Calculated properties

PET-OMAD-S (machine-learned potential) gives cubic As1 In4 Sb3 [P-43m] an energy of formation of -0.1 eV per atom.

GGA-PBEsol gives tetragonal Ba1 F4 Sr1 [P4/mmm] (remark: doubtful: it includes the strain energy of another functional's geometry) an energy of formation of -3.9 eV per atom.

GGA-PBE predicts that trigonal Al1 N3 Sc1 Y1 [P3m1] has an energy of formation of -1.5 eV per atom.

GGA-PBEsol predicts that monoclinic Mo1 Si4 Ta3 [Pm] (remark: doubtful: it includes the strain energy of another functional's geometry) has an energy of formation of -0.4 eV per atom.

PET-OMAD-S (machine-learned potential) predicts that trigonal zinc germanium dinitride [P3m1] has an energy of formation of -0.1 eV per atom.

DFT-LDA predicts that tetragonal PIN [P4/mmm] has an energy of formation of -2.0 eV per atom.

GGA-PBE gives rhombohedral Al1 In1 O3 [R32] (remark: doubtful: it includes the strain energy of another functional's geometry) an energy of formation of -2.2 eV per atom.

PET-OMat-S (machine-learned potential) gives SnGe7Si2 [R3m] an energy of formation of 0.0 eV per atom.

GGA-PBEsol predicts that rhombohedral Al3 N1 O3 [R-3m] has an energy of formation of -2.6 eV per atom.

PBE+U predicts that orthorhombic F7 K1 Mn1 Zr1 [Cmcm] has an energy of formation of -3.6 eV per atom.

GGA-PBE predicts that monoclinic Ge2 Hf1 O8 Si1 [C2] has an energy of formation of -2.3 eV per atom.

GGA-PBE gives monoclinic Mn1 Se1 Te1 [P2_1/c] (remark: doubtful: it includes the strain energy of another functional's geometry) an energy of formation of -0.2 eV per atom.

GGA-PBEsol gives rhombohedral C3 N1 V2 Zr2 [R-3m] an energy of formation of -0.8 eV per atom.

GGA-PBEsol gives B2 PdAl [Pm-3m] an energy of formation of -0.9 eV per atom. Experiment gives PdAl (phase not stated) a formation enthalpy of -180 kJ/mol.

PET-OMAD-S (machine-learned potential) predicts that cubic copper tantalum telluride [P-43m] has an energy of formation of -0.2 eV per atom.

GGA-PBE predicts that tetragonal Hf1 Se8 Ti1 Zr2 [P-4m2] has an energy of formation of -1.0 eV per atom.

AM05 predicts that monoclinic N6 Ti5 Zr1 [C2/m] has an energy of formation of -2.0 eV per atom.

BLYP gives Hg2SSe [P4/mmm] (remark: doubtful: it includes the strain energy of another functional's geometry) an energy of formation of -0.1 eV per atom.

GGA-PBEsol predicts that trigonal Al1 C2 V1 [P3m1] has an energy of formation of 0.2 eV per atom.

GGA-PBEsol gives orthorhombic Al1 Cu1 Nb2 [Pmmm] an energy of formation of -0.1 eV per atom.

GGA-PBE gives orthorhombic Ba2 O6 Ru1 Ti1 [Pmm2] (remark: doubtful: it includes the strain energy of another functional's geometry) an energy of formation of -2.4 eV per atom.

r²SCAN+D3(BJ) gives monoclinic Al6 As2 P3 Sb1 [Cm] (remark: doubtful: it includes the strain energy of another functional's geometry) an energy of formation of -0.6 eV per atom.

GGA-PBEsol predicts that trigonal C2 Hf1 N1 Ti2 [P-3m1] has an energy of formation of -1.3 eV per atom.

GGA-PBEsol predicts that orthorhombic Si4 Ti2 V1 Zr1 [Pmmm] has an energy of formation of -0.5 eV per atom.

MACE-MPA-0+D3(BJ) (machine-learned potential) gives rhombohedral Al2 Mg1 S2 Se2 [R-3m] an energy of formation of -1.2 eV per atom.

PET-OMat-S (machine-learned potential) predicts that trigonal Al10 Nb1 W1 [P312] has an energy of formation of -0.2 eV per atom.

r²SCAN predicts that tetragonal Al1 O6 Pb2 Ta1 [P4/mmm] has an energy of formation of -2.5 eV per atom.

PET-MAD-S 1.6+D3(BJ) (machine-learned potential) predicts that trigonal S1 Se1 Si1 [P3m1] has an energy of formation of -0.5 eV per atom.

DFT-LDA predicts that trigonal lanthanum yttrium sulfide [P3m1] has an energy of formation of -2.2 eV per atom.

GGA-PBE predicts that trigonal Bi1 Ga2 Lu1 O6 [P-3m1] (remark: doubtful: it includes the strain energy of another functional's geometry) has an energy of formation of -2.1 eV per atom.

r²SCAN predicts that orthorhombic Ge1 Pb6 Sn1 [Amm2] (remark: doubtful: it includes the strain energy of another functional's geometry) has an energy of formation of 0.1 eV per atom.

RPBE gives rhombohedral Hg1 Se1 Te1 Zn1 [R3m] an energy of formation of -0.4 eV per atom.